DFT results

formula & symmetry & system & theory & calculated bandgap energy [eV] & expt. \\
\hline
zinc-blende ZnS & F-43m & -3% biaxial strain in the (001) plane, other dimensions held & PBEsol & 2.32 & unstrained ZnS (zincblende, F-43m): band gap = 3.8 eV (direct) \\
RbLaSe2 & R-3m & same cell size and shape as RbLaS2 & LDA (VWN) & 1.90 & - \\